## interstitial H near the interface of SiO2 on the polar faces of Al0.25Ga0.75N, 0.0 Å into the amorphous SiO2 from interface 2, the N face, (000-1), of Al0.25Ga0.75N against SiO2, bonded to 1 O at charge +1, bonded to 1 N at charge -1
HSE results
remark: one site in one model; a metastable level; the H stays a proton, with its electrons on the stack's own atoms; its depth differs with its charge; this method missed its lab check
+1/0 trap level above the Al₀.₂₅Ga₀.₇₅N valence band edge: 3.20 eV
E_c − E(+1/0), Al₀.₂₅Ga₀.₇₅N: 0.52 eV
trap energy E_T − E_V for the +1/0 transition, with respect to the a-SiO₂ valence band: 4.07 eV
trap depth below the conduction band of amorphous SiO₂, +1/0 transition: 3.41 eV